Computed values

With r2SCAN-D4//ωB97X-D3(BJ), we obtain for the gas-phase dissociative ionization e⁻ + MgH(vinyl) → MgH + C2H3⁺ + 2 e⁻ (remark: not checked against measurements) a 0 K thermochemical threshold energy of 11.52 eV.
With r2SCAN, we obtain for Cl-for-Rh substitution at the coincidence-site-lattice interface of RhAl(110) with O-terminated α-quartz SiO<sub>2</sub>(0001) (solute at an Rh site, 0.2 Å from the interface plane, 1.25 nm² of interface per solute atom, matching 10:6 surface unit cells, rotated 0°, SiO<sub>2</sub> at 0.9% and -1.1% strain) (remark: not checked against measurements; an idealized interface, with no sites tried inside the SiO2; the partner has distorted; the solute relaxes over 1 Å off that site) an E<sub>seg</sub> relative to a substitutional site in bulk RhAl (negative if bound) of -5.34 eV.
Calculations on an isolated pair of neutral He and Na atoms (lowest electronic state found, classical scattering by the repulsive part of the potential, by centre-of-mass energy) with scalar-relativistic LDA (remark: not checked against measurements) yield a transport cross-section σ<sub>tr</sub> at E = 100 eV of 0.953 Å², a transport cross-section σ<sub>tr</sub> at E = 300 eV of 0.353 Å², a transport cross-section σ<sub>tr</sub> at E = 1000 eV of 0.111 Å² and a transport cross-section σ<sub>tr</sub> at E = 3000 eV of 0.0312 Å².
With optB88-vdW//rev-vdW-DF2, we obtain for SiI<sub>3</sub>CH<sub>3</sub>_ads → SiI<sub>2</sub>CH<sub>3</sub>_ads + I_ads on silicon-terminated NbSi<sub>2</sub>(10-12) (remark: the same calculation in rev-vdW-DF2 missed its lab check) an E<sub>a</sub>,app (from the gas-phase reactant) of -0.59 eV.
Calculations on a surface O atom (bonded to H and Ga, and to In of the adsorbate; 0.4 Å below the adsorbate-free surface's top heavy atom) beside intact adsorbed InCp on OH-terminated amorphous InGaZnO<sub>4</sub> (6.9 OH nm⁻²) (at a coverage of 0.86/nm²) with r2SCAN+rVV10 (remark: one small patch, and a learned potential made the glass; the surface is metastable, as it has a lower form; partly dissociated, with a bond stretched by over 18%) yield a d_O-H of 0.96 Å, a d_O-Ga of 1.86 Å and a surface–adsorbate O–In bond length of 2.40 Å.
Calculations on monoclinic (P21/c) Hf0.5Zr0.5O2 with Sc on 18.8% of the cation sites and compensating vacancies on 4.69% of the O sites (stress-free, one quasi-random Hf13Zr13Sc6O61 cell) with PBEsol (remark: not checked against measurements) yield an ε<sub>∞</sub> (mean) of 4.98.
With PBEsol, we obtain for the band of the antisymmetric deformation of CH3 bonded to Si (6 modes per cell) at the reacting site after the step Si-H* + SiMe3(NMe2) → Si-SiMe3* + HNMe2 on Si(110) with 100% of its topmost atoms present as Si–H (one H each) (1.3 nm² per periodic cell) (remark: not checked against measurements; the product may have lower forms) an integrated IR absorption intensity per cell, polarised along the surface normal of 3.6 km/mol.
With r2SCAN+rVV10, we obtain for atomic H on the bare (-111) surface of monoclinic ZrO<sub>2</sub> (surface coverage 0.75 /nm²) (remark: not checked against measurements; a self-trapped state could be lower; the gap nearly closes, so it's sensitive to the cell and method) an adsorption energy (negative if bound) of -1.33 eV and an E<sub>ads</sub> (vs. ½ H<sub>2</sub>) of 1.00 eV.
Calculations on the reaction Al* + 3 F* + SiH4(g) → Al vacancy + AlHF2(g) + SiH3F(g) at a top Al atom (originally bonded to 3 F and 3 O) on fluorinated α-phase Al<sub>2</sub>O<sub>3</sub>(0001) with 10.2 F per square nanometre (on a reconstructed surface, cell area 1.37 nm²) with r2SCAN+rVV10 (remark: this method missed its lab check on which materials etch; the starting site has a lower form; the surface has many rebuilt forms, and lower ones may exist) yield an overall reaction energy, normalised to the number of atoms removed of 5.19 eV.
Calculations on a lithium-for-molybdenum substitution (LiMo) in 2H-MoS<sub>2</sub> (space group P6<sub>3</sub>/mmc, No. 194) with r2SCAN+rVV10 with HSE06 band edges (remark: a further charge may be stable) yield a highest stable defect charge state of 0.00 e.
With r2SCAN+rVV10//rev-vdW-DF2, we obtain for Si<sub>2</sub>Cl<sub>6</sub> adsorbed on the silicon-terminated (021) face of the C49 polymorph of TiSi<sub>2</sub> (a axis shortest, b axis longest) (remark: the same calculation in rev-vdW-DF2 missed its lab check) an adsorption energy E<sub>ads</sub> (negative = bound) of -0.49 eV and a reaction energy to form it from the gases HCl, SiH<sub>4</sub> and H<sub>2</sub> of -5.41 eV.
Calculations on F on O's site next to Hf on Si's site in alpha-quartz SiO2 (space group P3221) (charge +1, C1 symmetry) with PBEsol at r2SCAN's lattice (remark: further local modes may be missing) yield a d(F–Si) at the defect of 1.587 Å.
With PBE0-D3(BJ) on r2SCAN+rVV10 geometries, we obtain for the reaction Si-OH + NH3 → Si-NH2 + H2O of one molecule with one Si-OH bond in amorphous SiO2 with one OH group to six Si (modelled as Si36O75H6) (at one 1.61 Å bond picked as typical, with the attacked Si bonded to 4 O, and the leaving O to 1 H and 1 Si at an angle of 119° to the bond) (remark: the glass is a bond-switching model) a calculated E<sub>g</sub>(Γ) before the molecule arrives of 8.08 eV, a calculated E<sub>g</sub> (supercell, Γ, pre-reaction complex) of 7.87 eV, a calculated E<sub>g</sub>(Γ) at the transition state of 6.32 eV and a calculated product-state energy gap of the cell at the Gamma point of 6.87 eV.
With r2SCAN+rVV10, we obtain for the ligand transfer O* + SiF4 → O-SiF3* + F*, which hands F to a top Ga atom (originally bonded to 3 O) on bare (010) face of beta-phase Ga<sub>2</sub>O<sub>3</sub> (1.37 nm² slab cell) (remark: the surface is metastable, as it has a lower form) a ZPVE correction to the adsorption energy before reaction of 0.04 eV and a ZPE correction to the reaction energy (separated reactants → product) of 0.03 eV.
With PBEsol + harmonic transition-state theory on rescaled r2SCAN geometries and vibrations, we obtain for chlorine diffusing interstitially in Mo<sub>3</sub>Al (space group Pm-3n, No. 223) (HCl and H<sub>2</sub> partial pressures of 1 bar each, dilute-solution approximation, compound formation neglected) (remark: not checked against measurements) a log₁₀[Φ/(atoms m⁻¹ s⁻¹)] at 100 °C of -81.5, a log₁₀[Φ/(atoms m⁻¹ s⁻¹)] at 400 °C of -37.6 and a log₁₀[Φ/(atoms m⁻¹ s⁻¹)] at 800 °C of -17.1.
Calculations on an MFM capacitor at V = 0 (film: Pca21 Hf<sub>0.5</sub>Zr<sub>0.5</sub>O<sub>2</sub> (001), both electrodes: Mo (110)) (8 cation planes thick, ordered alloy, bcc Mo strained to fit the film, abrupt single-domain model, polarization counted from cubic fluorite, polarized from bottom to top, with one O vacancy in the outermost layer at the bottom interface, one per 79 Å², neutral cell) with RPBE on r2SCAN+rVV10 geometries (remark: not checked against measurements) yield a defect formation energy of the vacancy (chemical potential from O<sub>2</sub> at 0 K, no correction applied) of 3.72 eV.